According to r2SCAN+rVV10, the band of the bend of OH bonded to Si (mixed with the Si-O stretch of OH bonded to Si; 3 modes per cell) at the reacting site after the step O-HfCl3* + O → O-HfOCl2* + Cl (earlier: HfCl4 binds at O-H and loses Cl as HCl) on α-cristobalite SiO₂(101) surface with 4.9 single silanol groups per nm² (lateral cell size 1.6 nm²) (remark: the product may have lower forms) has a relative contribution of the named vibration to the band of 62 %.